DFT results

1. Fe₆C₃N₂ (R3̄m, rhombohedral), same cell size and shape as Al₆C₃N₂: r2SCAN density of states N(E) averaged over approximately E_F ± 0.4 eV 0.714 states/eV per atom, spin polarization near the Fermi level -26.32 %, arithmetic mean of the Voigt and Reuss shear moduli 46.23 GPa, isotropic Young's modulus in the Voigt–Reuss–Hill (VRH) scheme 120.8 GPa, C11 168.4 GPa, C12 80.92 GPa
2. CaCu₅AlGa (Cmcm, orthorhombic): PBEsol density of states N(E) averaged over approximately E_F ± 0.4 eV 0.311 states/eV per atom
3. TiAg (R3̄m, rhombohedral): rev-vdW-DF2 density of states N(E) averaged over approximately E_F ± 0.4 eV 1.241 states/eV per atom
4. ScNbMnFe (P4/nmm): PBEsol density of states N(E) averaged over approximately E_F ± 0.4 eV 0.972 states/eV per atom, spin polarization near the Fermi level -18.81 %, maximum spin magnetic moment on a single atom 0.288 Bohr magnetons, ΔE relative to the F4̄3m configuration -26.57 meV atom⁻¹
5. Sr3Ag2Zn2As4 (P-3m1), on the lattice of Sr3Ag2Zn2P4: optPBE-vdW density of states N(E) averaged over approximately E_F ± 0.4 eV 0.091 states/eV per atom
6. Sc6P4SeS (C2), on the lattice of Sc6As4SeS: WC density of states N(E) averaged over approximately E_F ± 0.4 eV 0.344 states/eV per atom
7. VO2 (Pbcn): r2SCAN density of states N(E) averaged over approximately E_F ± 0.4 eV 0.337 states/eV per atom, spin polarization near the Fermi level 99.96 %
8. MgCu₅S₅Se (P3m1, trigonal), (0001) biaxial strain, ε_∥ = +1.5%, ε_⊥ = 0: MS-PBEl density of states N(E) averaged over approximately E_F ± 0.4 eV 0.717 states/eV per atom, strain energy 2.664 meV atom⁻¹, mean biaxial stress (tension positive) 2.408 GPa
9. AuIn₂ (Pnma, orthorhombic), -1% isotropic strain within the (010) plane: r2SCAN density of states N(E) averaged over approximately E_F ± 0.4 eV 0.378 states/eV per atom, mean biaxial stress (tension positive) -0.908 GPa
10. La₄Pd₃Rh (Cm, monoclinic), Cc ordering: HSE06 density of states N(E) averaged over approximately E_F ± 0.4 eV 0.594 states/eV per atom
11. ordered TiSe₁.₅Te₀.₂₅S₀.₂₅ (P1, triclinic): r2SCAN+D3(BJ)-ATM density of states N(E) averaged over approximately E_F ± 0.4 eV 0.293 states/eV per atom
12. MoNbS₄ (Pmma, orthorhombic): HSE06+D3(BJ) density of states N(E) averaged over approximately E_F ± 0.4 eV 0.327 states/eV per atom
13. VNi₆Ge₆ (P6/mmm, hexagonal): PBEsol density of states N(E) averaged over approximately E_F ± 0.4 eV 0.580 states/eV per atom, spin polarization near the Fermi level -10.34 %, arithmetic mean of the Voigt and Reuss shear moduli 78.34 GPa, isotropic Young's modulus in the Voigt–Reuss–Hill (VRH) scheme 203.7 GPa, C11 248.4 GPa, C12 116.0 GPa
14. UIrSi (Pnma), +0.5% biaxial strain in the (001) plane: PBEsol density of states N(E) averaged over approximately E_F ± 0.4 eV 1.722 states/eV per atom, spin polarization near the Fermi level 42.02 %, maximum spin magnetic moment on a single atom 0.970 Bohr magnetons, strain energy 0.507 meV atom⁻¹, mean biaxial stress (tension positive) 0.926 GPa
15. Zr₄NO (I4₁md, tetragonal), -2% uniaxial strain parallel to [001]: LDA (remark: doubtful: the average over energy may be far from the value at the Fermi level itself, and can even change the other way) density of states N(E) averaged over approximately E_F ± 0.4 eV 0.511 states/eV per atom
16. Hf₃C₂Sb (P6₃/mmc, hexagonal), +1.5% isotropic strain within the (0001) plane: HSE12s density of states N(E) averaged over approximately E_F ± 0.4 eV 0.308 states/eV per atom
17. NiZn₂O₄ (Imma, orthorhombic): MS-PBEl (remark: doubtful: the average over energy may be far from the value at the Fermi level itself, and can even change the other way) density of states N(E) averaged over approximately E_F ± 0.4 eV 0.319 states/eV per atom
18. Mn₄Fe₇RhSi₄ (P4̄3m, cubic): LDA density of states N(E) averaged over approximately E_F ± 0.4 eV 0.877 states/eV per atom, spin polarization near the Fermi level 78.11 %, maximum spin magnetic moment on a single atom 2.405 Bohr magnetons
19. Y3Sc2SiTe5 (C2/m), -0.8% biaxial strain in the (010) plane: HSEsol+SOC density of states N(E) averaged over approximately E_F ± 0.4 eV 0.246 states/eV per atom
20. Lu6Se5 (C2/m), +1.6% biaxial strain in the (001) plane, other dimensions held: SOGGA density of states N(E) averaged over approximately E_F ± 0.4 eV 0.571 states/eV per atom
21. ordered Zr₀.₅Ti₀.₅TaV₂Ge₂ (Pmm2, orthorhombic): r2SCAN density of states N(E) averaged over approximately E_F ± 0.4 eV 0.463 states/eV per atom
22. Zr₄NiGa (P4/mcc, tetragonal), at 9 gigapascals: LDA density of states N(E) averaged over approximately E_F ± 0.4 eV 1.174 states/eV per atom
23. BaFeCoP₂ (F222, orthorhombic): r2SCAN+rVV10 density of states N(E) averaged over approximately E_F ± 0.4 eV 0.482 states/eV per atom
24. Ba₃Ag₃Cd₂InGe₆ (F222, orthorhombic): PBEsol density of states N(E) averaged over approximately E_F ± 0.4 eV 0.267 states/eV per atom